At the HSE06 level, Ga on C's site in C [Fd-3m] (charge +1, spin 1, about C3v symmetry, nucleus: C with 3 C at 1.49 to 1.51 Å and 1 Ga at 1.82 Å, with the most spin, mean of 3 alike) (remark: probably depends on the cell's size) shows an A_iso(¹³C) of 14.0 MHz, a ¹³C anisotropic hyperfine parameter b (A∥ = a + 2b) of 14.9 MHz, an atomic spin population (Voronoi partitioning) of 0.245 electrons, a net s-electron spin within the atom's projector augmented-wave sphere of 0.009 electrons and a p-orbital spin population in the atom's PAW sphere of 0.166 electrons.
At the r2SCAN on HSE06 geometries level, Pt on Si's site in 4H-SiC [P63mc] (4H polytype, charge 0, spin 1, on the hexagonal site of Si, about Cs symmetry, nucleus: C with 3 Si at 1.85 to 1.86 Å and 1 Pt at 2.06 Å, 2.06 Å from the atom with the most spin) (remark: the ground state is unsure; in a test radical the isotropic part was over 25% off the all-electron value) shows an A_iso(¹³C) of 23.5 MHz and a ¹³C anisotropic hyperfine parameter b (A∥ = a + 2b) of 11.0 MHz.